DFT results

- Ni2CuIn (P4/mmm), on the lattice of Pd2CuIn: r2SCAN density of states within about 0.2 eV of the Fermi level 0.432 states/eV per atom, mean Fermi velocity 3.677 10⁵ m/s, largest spin moment on one atom 0.000 μB, Drude plasma energy (mean over directions) 3.954 eV, Drude plasma energy (in the basal plane) 3.386 eV, Drude plasma energy (along c) 4.898 eV
- V2Mn3 (I4/mmm), on the lattice of V2Ru3: r2SCAN (remark: doubtful) mean distance to the nearest neighbour 2.539 Å, mean distance from the Mn site to its first shell of neighbours 2.672 Å
- TaOsRh2 (P4/mmm): RPA@PBEsol (remark: doubtful: it includes the strain energy of another functional's geometry) energy of formation -0.43 eV per atom
- HfZrB4 (Pmmm): PBEsol volume 9.9 Å³ per atom
- LiAgZnSiSe4 (I-4): HISS+SOC volume 23.2 Å³ per atom
- Mg3SSe2 (Immm), at 10 GPa: HSE06 calculated band gap 3.12 eV
- Y4InZn (P4/mmm): SevenNet-0 (machine-learned potential) shear modulus (Hill average) 11.00 GPa, Young's modulus (Hill average) 30.93 GPa, elastic constant C11 67.94 GPa, elastic constant C12 52.14 GPa, elastic constant C13 48.80 GPa, elastic constant C33 61.70 GPa
- YScAlN3 (P3m1), +1.6% uniaxial strain along [1-100], other dimensions held: AM05 calculated band gap 0.22 eV
- Sn6S5Se (P-3m1): PBEsol calculated band gap 0.00 eV
- iridium dinitride (P2_1/c), +0.75% uniaxial strain along [100]: HSE06 longest distance from N to its first shell of neighbours 1.416 Å, mean transverse strain -0.135 %
- Li2CdSnSe4 (I-42m): SevenNet-l3i5 (machine-learned potential) (remark: without LO-TO splitting) top optical phonon 331 cm⁻¹
- LaPt4Al3 (R-3m), +0.75% biaxial strain in the (11-20) plane: PET-OMat-S (machine-learned potential) energy relative to the unstrained cell 1.200 meV/atom, mean in-plane stress, positive in tension 1.391 GPa
- LaRu2GeAs (I4mm): HISS density of states within about 0.2 eV of the Fermi level 0.310 states/eV per atom
- Ga3AlBP5 (R3m), -0.75% uniaxial strain along [11-20]: TM calculated band gap 0.86 eV
- Ga4TeS3H4 (P1): HSE06+D3(BJ) bulk modulus 18 GPa
- InAl3Ga3P4Sb3 (Cm), -3% biaxial strain in the (001) plane: HSE06 lattice constant a 13.28 Å, lattice constant b 3.977 Å, lattice constant c 12.57 Å, density 4.499 g/cm³, mean distance to the nearest neighbour 2.421 Å, shortest distance from Ga to its first shell of neighbours 2.341 Å